When aqueous-phase scission of the yttrium–oxygen bond in YCl2(H2O)-OY(OH)2(H2O) (a molecular model for Y2O3) by HCl (explicit solvation by 3 extra waters, 1 molar etchant in preassociated form, bond from metal to entering group formed first) is calculated with ωB97M-V/SMD//B3LYP-D4 (remark: this method missed its lab check; the change with temperature is unreliable; the metal has fewer neighbors than in many solids, so may react far more easily than its film; the metal may hold too few waters; ωB97M-V's barriers on metals are below measured ones; forms with a further bridge, which can be much lower, were left out), the Gibbs energy barrier at 80 °C (largest rise from the reactants or any minimum reached first) is 72.8 kJ/mol and the log10 of the Eyring rate per bond in s⁻¹ (80 °C, 1 mol/L of preassociated etchant) is 2.1.
We ran ωB97M-V/SMD//B3LYP-D4 on the reaction Al(OH)2(H2O)-NHAl(OH)2(H2O) + HO2⁻ (aq, Al-N cleavage, anion O-O bond kept, AlN cluster model) (3 additional explicit water molecules, 1 M etchant, pathway in which the metal first binds the incoming group) (remark: this method missed its lab check; the change with temperature is unreliable; the metal has fewer neighbors than in many solids, so may react far more easily than its film; the metal may hold too few waters; ωB97M-V's barriers on metals are below measured ones; forms with a further bridge, which can be much lower, were left out) and found that its Gibbs energy barrier at 80 °C (largest rise from the reactants or any minimum reached first) is 65.9 kJ/mol and its log10 of the Eyring rate per bond in s⁻¹ (80 °C, 1 mol/L of etchant) is 3.1.
We ran ωB97M-V/SMD//B3LYP-D4 on aqueous-phase scission of the molybdenum–oxygen bond in MoO2(OH)-OMoO2OH (a molecular model for MoO3) by NH3 (3 additional explicit water molecules, 1 M etchant, pathway in which the metal first binds the incoming group) (remark: this method missed its lab check; the change with temperature is unreliable; the metal has fewer neighbors than in many solids, so may react far more easily than its film; the metal may hold too few waters; ωB97M-V's barriers on metals are below measured ones; forms with a further bridge, which can be much lower, were left out) and found that its Gibbs energy barrier at 80 °C (largest rise from the reactants or any minimum reached first) is 66.2 kJ/mol and its log10 of the Eyring rate per bond in s⁻¹ (80 °C, 1 mol/L of etchant) is 3.1.
We ran ωB97M-V/SMD//B3LYP-D4 on the Sn–O bond-breaking reaction of HCl with the Sn(CH3)(OH)2-OSn(OH)2CH3 cluster (Sn-oxo photoresist model) in water (explicit solvation by 3 extra waters, 1 molar etchant in preassociated form, bond from metal to entering group formed first) (remark: this method missed its lab check; the change with temperature is unreliable; the metal has fewer neighbors than in many solids, so may react far more easily than its film; the metal may hold too few waters; ωB97M-V's barriers on metals are below measured ones; forms with a further bridge, which can be much lower, were left out) and found that its Gibbs energy barrier at 80 °C (largest rise from the reactants or any minimum reached first) is 32.9 kJ/mol and its log10 of the Eyring rate per bond in s⁻¹ (80 °C, 1 mol/L of preassociated etchant) is 8.0.
When the aqueous cleavage of the Si-N bond of Si(NH2)3-N(SiH3)2 (a cluster model of silicon nitride) by water (helped by H3PO4) (3 further explicit waters, etchant at 1 mol/L, associative path) is calculated with ωB97M-V/SMD//B3LYP-D4 (remark: this method missed its lab check; the change with temperature is unreliable; probably overstates the barrier, as another protonated group would leave first; ωB97M-V's Si-N barriers are far below those from measured etch rates), the Gibbs energy barrier at 80 °C (largest rise from the reactants or any minimum reached first, even off the path) is 95.1 kJ/mol, the log10 of the Eyring rate per bond in s⁻¹ (80 °C, 1 mol/L of etchant) is -1.2, the Gibbs energy barrier at 160 °C (largest rise from the reactants or any minimum reached first, even off the path) is 94.6 kJ/mol and the log10 of the Eyring rate per bond in s⁻¹ (160 °C, 1 mol/L of etchant) is 1.5.
When peracetic acid (PAA) oxidation of the Si–Si bond of the Si model cluster SiH2(OH)–Si(OH)3 in aqueous solution (explicit solvation by 3 extra waters, 1 molar etchant, oxidation in more than one elementary step) is calculated with ωB97M-V/SMD//B3LYP-D4 (remark: this method missed its lab check; the change with temperature is unreliable), the Gibbs energy barrier at 80 °C (largest rise from the reactants or any minimum reached first) is 87.8 kJ/mol and the log10 of the Eyring rate per bond in s⁻¹ (80 °C, 1 mol/L of etchant) is -0.1.
When the aqueous cleavage of the Sc-O bond of Sc(OH)2(H2O)-OSc(OH)2(H2O) (a cluster model of Sc2O3) by HF with H3O⁺ (3 further explicit waters, etchant at 1 mol/L, its parts already together, a path on which the metal first binds the new group) is calculated with ωB97M-V/SMD//B3LYP-D4 (remark: this method missed its lab check; the change with temperature is unreliable; the metal has fewer neighbors than in many solids, so may react far more easily than its film; the metal may hold too few waters; ωB97M-V's barriers on metals are below measured ones; forms with a further bridge, which can be much lower, were left out), the Gibbs energy barrier at 80 °C (largest rise from the reactants or any minimum reached first) is 59.7 kJ/mol and the log10 of the Eyring rate per bond in s⁻¹ (80 °C, 1 mol/L of preassociated etchant) is 4.0.
We ran ωB97M-V/SMD//B3LYP-D4 on the aqueous cleavage of the Si-N bond of SiH2(NH2)-NHSiH3 (a cluster model of hydrogen-rich nitride or polysilazane) by HF (3 further explicit waters, etchant at 1 mol/L, associative path) (remark: this method missed its lab check; the change with temperature is unreliable; probably overstates the barrier, as another protonated group would leave first; ωB97M-V's Si-N barriers are far below those from measured etch rates) and found that its Gibbs energy barrier at 80 °C (largest rise from the reactants or any minimum reached first) is 66.4 kJ/mol and its log10 of the Eyring rate per bond in s⁻¹ (80 °C, 1 mol/L of etchant) is 3.0.
When splitting of Si(CH3)2(OH)–OSi(OH)3 (a cluster mimicking low-k organosilica) at the Si–O bond by OH⁻ under aqueous conditions (with 3 extra explicit water molecules and 1 M etchant, via an associative route) is calculated with ωB97M-V/SMD//B3LYP-D4 (remark: this method missed its lab check; the change with temperature is unreliable), the Gibbs energy barrier at 80 °C (largest rise from the reactants or any minimum reached first) is 78.7 kJ/mol and the log10 of the Eyring rate per bond in s⁻¹ (80 °C, 1 mol/L of etchant) is 1.2.
We ran ωB97M-V/SMD//B3LYP-D4 on the aqueous cleavage of the Si-N bond of Si(NHSiH3)3-NH2 (a cluster model of silicon nitride) by NH2OH (by its O) (with 3 extra explicit water molecules and 1 M etchant, via an associative route) (remark: this method missed its lab check; the change with temperature is unreliable; ωB97M-V's Si-N barriers are far below those from measured etch rates) and found that its Gibbs energy barrier at 80 °C (largest rise from the reactants or any minimum reached first) is 83.4 kJ/mol and its log10 of the Eyring rate per bond in s⁻¹ (80 °C, 1 mol/L of etchant) is 0.5.
We ran ωB97M-V/SMD//B3LYP-D4 on the aqueous cleavage of the Ga-P bond of Ga(OH)2(H2O)-PH2 (a cluster model of GaP) by acid hydrolysis with H3O⁺ (1 further explicit water, etchant at 1 mol/L, hydrolysis) (remark: this method missed its lab check; the change with temperature is unreliable; the metal has fewer neighbors than in many solids, so may react far more easily than its film; the metal may hold too few waters; with so few waters the separated reactants lie too high, so the etchant seems too reactive; ωB97M-V's barriers on metals are below measured ones) and found that its Gibbs energy barrier at 80 °C (largest rise from the reactants or any minimum reached first) is 65.9 kJ/mol, its log10 of the Eyring rate per bond in s⁻¹ (80 °C, 1 mol/L of etchant) is 3.1, its Gibbs energy barrier at 160 °C (largest rise from the reactants or any minimum reached first) is 65.0 kJ/mol and its log10 of the Eyring rate per bond in s⁻¹ (160 °C, 1 mol/L of etchant) is 5.1.
When the wet-etch step in which aqueous HF2⁻ breaks the Si-H bond of SiGe (modeled as the cluster Si(GeH3)2(OH)-H) (with 3 extra explicit water molecules and 1 M etchant, via an associative route) is calculated with ωB97M-V/SMD//B3LYP-D4 (remark: this method missed its lab check; the change with temperature is unreliable), the Gibbs energy barrier at 80 °C (largest rise from the reactants or any minimum reached first) is 83.5 kJ/mol and the log10 of the Eyring rate per bond in s⁻¹ (80 °C, 1 mol/L of etchant) is 0.5.
When the oxidative attack of ClO⁻ on the Si–Si bond of the SiH(SiH3)2–SiH3 cluster model of Si in water (microsolvated by 3 additional waters, 1 mol/L etchant, concerted oxidation) is calculated with ωB97M-V/SMD//B3LYP-D4 (remark: this method missed its lab check; the change with temperature is unreliable), the Gibbs energy barrier at 80 °C (largest rise from the reactants or any minimum reached first) is 65.4 kJ/mol and the log10 of the Eyring rate per bond in s⁻¹ (80 °C, 1 mol/L of etchant) is 3.2.
When the reaction in which HF2⁻ cleaves the Zr–N bond of Zr(OH)3-NHZr(OH)3, a model fragment of an oxidised zirconium nitride surface, in an aqueous medium (3 additional explicit water molecules, 1 M etchant, pathway in which the metal first binds the incoming group) is calculated with ωB97M-V/SMD//B3LYP-D4 (remark: this method missed its lab check; the change with temperature is unreliable; rough, as its top isn't a saddle; the metal has fewer neighbors than in many solids, so may react far more easily than its film; the metal may hold too few waters; ωB97M-V's barriers on metals are below measured ones; forms with a further bridge, which can be much lower, were left out), the Gibbs energy barrier at 80 °C (largest rise from the reactants or any minimum reached first) is 64.8 kJ/mol and the log10 of the Eyring rate per bond in s⁻¹ (80 °C, 1 mol/L of etchant) is 3.3.
We ran ωB97M-V/SMD//B3LYP-D4 on aqueous-phase scission of the silicon–germanium bond in SiH(GeH3)(SiH3)-GeH3 (a molecular model for SiGe) by HF (with 3 extra explicit water molecules and 1 M etchant, via an associative route) (remark: this method missed its lab check; the change with temperature is unreliable; ωB97M-V's barriers for Ge and SiGe are far above those from measured etch rates) and found that its Gibbs energy barrier at 80 °C (largest rise from the reactants or any minimum reached first) is 112.6 kJ/mol and its log10 of the Eyring rate per bond in s⁻¹ (80 °C, 1 mol/L of etchant) is -3.8.
When the aqueous cleavage of the Si-O bond of Si(OH)3-OSn(OH)3 (a cluster model of a silicate of Sn) by HF (3 further explicit waters, etchant at 1 mol/L, associative path) is calculated with ωB97M-V/SMD//B3LYP-D4 (remark: this method missed its lab check; the change with temperature is unreliable; the metal has fewer neighbors than in many solids, so may react far more easily than its film; the metal may hold too few waters; forms with a further bridge, which can be much lower, were left out), the Gibbs energy barrier at 80 °C (largest rise from the reactants or any minimum reached first) is 57.6 kJ/mol and the log10 of the Eyring rate per bond in s⁻¹ (80 °C, 1 mol/L of etchant) is 4.3.
When hydrolytic Si–O cleavage facilitated by aqueous H2PO4⁻ in a Si(OH)3-OSiH3 cluster representing SiO2 (with 3 extra explicit water molecules and 1 M etchant, via an associative route) is calculated with ωB97M-V/SMD//B3LYP-D4 (remark: this method missed its lab check; the change with temperature is unreliable), the Gibbs energy barrier at 80 °C (largest rise from the reactants or any minimum reached first) is 67.2 kJ/mol, the log10 of the Eyring rate per bond in s⁻¹ (80 °C, 1 mol/L of etchant) is 2.9, the Gibbs energy barrier at 160 °C (largest rise from the reactants or any minimum reached first) is 82.0 kJ/mol and the log10 of the Eyring rate per bond in s⁻¹ (160 °C, 1 mol/L of etchant) is 3.1.
We ran ωB97M-V/SMD//B3LYP-D4 on the aqueous oxidation of the Si-H bond of Si(OSiH3)3-H (a cluster model of silicon's native oxide) by H2O2 with F⁻ (3 further explicit waters, etchant at 1 mol/L, its parts already together, multistep oxidation) (remark: this method missed its lab check; the change with temperature is unreliable; probably too high, as this functional overestimates saddles with a long O-O bond) and found that its Gibbs energy barrier at 80 °C (largest rise from the reactants or any minimum reached first) is 125.3 kJ/mol and its log10 of the Eyring rate per bond in s⁻¹ (80 °C, 1 mol/L of preassociated etchant) is -5.7.
When Si–Ge scission by OH⁻(aq) in SiGe underneath its native oxide (cluster model: Si(OSiH3)(GeH3)2-GeH3) (with 3 extra explicit water molecules and 1 M etchant, via an associative route) is calculated with ωB97M-V/SMD//B3LYP-D4 (remark: this method missed its lab check; the change with temperature is unreliable; rough, as its top isn't a saddle; ωB97M-V's barriers for Ge and SiGe are far above those from measured etch rates), the Gibbs energy barrier at 80 °C (largest rise from the reactants or any minimum reached first) is 44.4 kJ/mol and the log10 of the Eyring rate per bond in s⁻¹ (80 °C, 1 mol/L of etchant) is 6.3.
When the aqueous cleavage of the Si-H bond of Si(OSiH3)3-H (a cluster model of silicon's native oxide) by water (helped by NH3) (with 3 extra explicit water molecules and 1 M etchant, via an associative route) is calculated with ωB97M-V/SMD//B3LYP-D4 (remark: this method missed its lab check; the change with temperature is unreliable), the Gibbs energy barrier at 80 °C (largest rise from the reactants or any minimum reached first) is 94.4 kJ/mol and the log10 of the Eyring rate per bond in s⁻¹ (80 °C, 1 mol/L of etchant) is -1.1.
When the aqueous cleavage of the Si-N bond of Si(NH2)2F-NHSiH3 (a cluster model of silicon nitride) by H2O2 (keeping its O-O bond) (with 3 extra explicit water molecules and 1 M etchant, via an associative route) is calculated with ωB97M-V/SMD//B3LYP-D4 (remark: this method missed its lab check; the change with temperature is unreliable; probably overstates the barrier, as another protonated group would leave first; ωB97M-V's Si-N barriers are far below those from measured etch rates), the Gibbs energy barrier at 80 °C (largest rise from the reactants or any minimum reached first) is 64.2 kJ/mol and the log10 of the Eyring rate per bond in s⁻¹ (80 °C, 1 mol/L of etchant) is 3.4.
When HCl-mediated Si–N bond cleavage in the Si(OH)3-NH2 cluster model of SiN_x in water (3 extra explicit H2O, [preassociated etchant] = 1 M, associative mechanism) is calculated with ωB97M-V/SMD//B3LYP-D4 (remark: this method missed its lab check; the change with temperature is unreliable; ωB97M-V's Si-N barriers are far below those from measured etch rates), the Gibbs energy barrier at 80 °C (largest rise from the reactants or any minimum reached first) is 41.8 kJ/mol and the log10 of the Eyring rate per bond in s⁻¹ (80 °C, 1 mol/L of preassociated etchant) is 6.7.
We ran ωB97M-V/SMD//B3LYP-D4 on acidic Si–O hydrolysis (cluster: Si(OH)3-OSiH3, model for: SiO2, etchant: aq. H3O⁺) (with 3 extra explicit water molecules and 1 M etchant, via an associative route) (remark: this method missed its lab check; the change with temperature is unreliable; probably too high, as the hydronium must stay beside the bond) and found that its Gibbs energy barrier at 80 °C (largest rise from the reactants or any minimum reached first) is 97.0 kJ/mol, its log10 of the Eyring rate per bond in s⁻¹ (80 °C, 1 mol/L of etchant) is -1.5, its Gibbs energy barrier at 160 °C (largest rise from the reactants or any minimum reached first) is 113.6 kJ/mol and its log10 of the Eyring rate per bond in s⁻¹ (160 °C, 1 mol/L of etchant) is -0.7.
We ran ωB97M-V/SMD//B3LYP-D4 on the wet-etch step in which aqueous OH⁻ breaks the Ga-P bond of the GaP cluster model Ga(OH)2(H2O)-PH2 (1 further explicit water, etchant at 1 mol/L, hydrolysis) (remark: this method missed its lab check; the change with temperature is unreliable; the metal has fewer neighbors than in many solids, so may react far more easily than its film; the metal may hold too few waters; with so few waters the separated reactants lie too high, so the etchant seems too reactive; ωB97M-V's barriers on metals are below measured ones) and found that its Gibbs energy barrier at 80 °C (largest rise from the reactants or any minimum reached first) is 100.3 kJ/mol and its log10 of the Eyring rate per bond in s⁻¹ (80 °C, 1 mol/L of etchant) is -2.0.